K4H4TeSSe2 (Cm) was studied in r²SCAN+D3(BJ)-ATM+SOC, where its direction-averaged hole mass mh (harmonic mean) equals 0.912 m0.
Within r²SCAN+D3(BJ)+SOC, Ti3VC2Sb2 (P3m1) is found to have a formation energy per atom of -0.74 eV/atom.
Within r²SCAN, BaCaZn2Sn2 (P-3m1) is found to have an electronic density of states near the Fermi level (within about 0.2 eV) of 0.147 states/eV per atom.
ScZrIn6 (P4/mmm) was studied in r²SCAN, where its electrical resistivity at 300 K equals 18.4 μΩ cm.
Ti3NbC2N2 (Pmm2) was studied in PBEsol+SOC, where its magnetization M equals 0.08 μB per atom.
Sn5S2Se3 (I4/mmm) was studied in vdW-DF2, where its volume per atom equals 29.8 Å^3/atom.
When unstrained InP (F-43m) is measured, the band gap is 1.35 eV (300 K). zinc blende indium(III) phosphide (F-43m) (+3.6% [110]/[001] shear strain) was studied in r²SCAN+SOC, where its computed direct gap Eg,dir equals 0.885 eV.
VNb (Fd-3m) (in the unit cell of TaNb) was studied in BEEF-vdW (remark: doubtful), where its lowest zone-center optical phonon frequency (negative if imaginary) equals 123.8 cm^-1.
Hg3S2Se (R3m) was studied in SevenNet-0 (machine-learned potential), where its incompressibility equals 46 GPa.
Ba4CdTe5 (I4/mmm) (in the unit cell of Ba4SrTe5) was studied in HSE (remark: without LO-TO splitting), where its top zone-centre optical mode equals 148 cm^-1.
Within HSE, W3VSi2C6 (P3m1) is found to have an electronic density of states near the Fermi level (within about 0.4 eV) of 0.356 states/eV per atom.
ZnMnF6 (R-3) (on the lattice of ZnIrF6) was studied in WC, where its maximum local spin moment equals 2.662 μ_B.
Within MACE-MPA-0 (machine-learned potential), RhAs (P63/mmc) (on the lattice of RhSb) (remark: without LO-TO splitting) is found to have a top zone-centre optical mode of 143 cm^-1.
Mg3Sc6HfTi2 (Cmmm) was studied in PET-MAD-S 1.6 (machine-learned potential), where its polycrystalline shear wave velocity equals 2.657 km/s and its Debye temperature derived from elastic moduli equals 311.5 K.
Ni2PtTe6 (R-3) was studied in r²SCAN, where its formation energy per atom equals -0.30 eV/atom.
Within HSE, ZrIrZnIn (F-43m) (-1% uniaxial strain along [110]) is found to have a volume per atom of 17.3 Å^3/atom.
Within Vashishta (force field), SiO2 (silicon dioxide) (C2221) (+3.6% [100]/[010] shear strain) is found to have a total energy per atom referenced to zero strain of 1.040 meV per atom and a tangential stress of 0.673 GPa.
When MgS (rock salt, Fm-3m) is measured, the static permittivity is 11. MgS (magnesium sulphide) (P63mc) was studied in r²SCAN, where its total (electronic + ionic) dielectric constant equals 6.3.
Within PET-OMat-S (machine-learned potential), TaNbWCu3 (Pm) is found to have a volume per atom of 14.7 Å^3/atom.
HfSSe (P3m1) was studied in r²SCAN+D3(BJ), where its lowest zone-center optical phonon frequency (negative if imaginary) equals 18.22 cm^-1.
Ca2MgPAs (Cmc21) (+2.4% biaxial strain in the (010) plane, other dimensions held) was studied in LDA, where its computed E_gap equals 1.11 eV.
Within LDA, Mg5CdZn2O8 (P4/mmm) is found to have a direction-averaged hole mass mh (harmonic mean) of 0.612 m0.
Ag4Hg2Si2Te5Se3 (P1) was studied in r²SCAN, where its me* equals 0.16 m0.
In5GaAl2O12 (P1) (biaxially strained by +3% in the (100) plane, cell otherwise fixed) was studied in r²SCAN+SOC, where its computed E_gap equals 1.99 eV.
Within MS0, Mg2CdZnS4 (R3m) is found to have a computed direct gap Eg,dir of 2.586 eV.
Experimentally, unstrained Sr2Nb2O7 (layered perovskite, Cmc21) has a band gap of 3.9 eV. Sr2Nb2O7 (C2/m) (on the lattice of Ca2Nb2O7) was studied in HSE, where its computed direct gap Eg,dir equals 5.748 eV.
Within optB88-vdW, Ta4Nb4NiPd3 (I4mm) (pressure: 3 GPa) is found to have a computed E_gap of 0.00 eV.
CdBe3STe3 (R3m) was studied in HSE, where its computed direct gap Eg,dir equals 2.444 eV and its direction-averaged hole mass mh (harmonic mean) equals 0.350 m0.
VCrB2 (Amm2) was studied in r²SCAN, where its unit cell dimension a equals 2.926 Å, its lattice constant b equals 2.971 Å, its lattice parameter c equals 7.890 Å, its crystallographic density Dx equals 6.030 g/cm3, its mean distance to the closest neighbouring atom equals 1.980 Å and its shortest bond length from V to its first coordination sphere equals 2.189 Å.
Within SCAN+rVV10, Zr2WSi6 (C222) (remark: doubtful: it includes the strain energy of another functional's geometry) is found to have a formation energy per atom of -0.41 eV/atom.
Within PET-OMAD-S (machine-learned potential), CdSnPAs (I212121) ((100)-plane biaxial strain: +2%) is found to have a volume per atom of 26.8 Å^3/atom.
Ba2SrCa (F-43m) was studied in rMS-RPBEl, where its volume per atom equals 59.1 Å^3/atom.